DFT results

We ran DFT-r2SCAN on In5 Sc1 (space group Fmmm, orthorhombic) and found that its volume per atom is 24.1 Å³/atom.

When SrNi2B2C (space group I4/mmm) is calculated with DFT-PBE, the volume per atom is 11.7 Å³/atom.

We ran r2SCAN+rVV10 on ordered Sb₂Se₀.₅S₂.₅ (space group P1, triclinic) and found that its volume per atom is 27.1 Å³/atom.

We ran DFT-r2SCAN on Al8 La5 (space group R3m, rhombohedral) and found that its volume per atom is 24.5 Å³/atom.

When MoOs5Si4 (space group P4mm) is calculated with DFT-r2SCAN, the volume per atom is 13.1 Å³/atom.

When BOF (space group Pmn21) is calculated with DFT-r2SCAN, the volume per atom is 9.1 Å³/atom.

When Br3 Re1 Se1 (space group C2/m, monoclinic) is calculated with r2SCAN+rVV10, the volume per atom is 25.5 Å³/atom.

We ran DFT-PBE on RhBO3 (space group R-3c) and found that its volume per atom is 9.2 Å³/atom.